DFT results

Compound & Space group & Theory & r.m.s. velocity on the Fermi surface [10⁵ m/s] \\
\hline
RhGa2Al & P4_2/mnm & r2SCAN & 4.00 \\